Computed values

Calculations on Mn impurity at the Σ9 (114)[1-10] symmetric tilt grain boundary in face-centered cubic Ir (replacing the least crowded iridium atom, one solute atom for every 1.25 nm²) with r²SCAN (remark: this method missed its lab check) yield a solute segregation energy, referenced to a substitutional site in bulk Ir (negative values favour segregation) of -0.34 eV.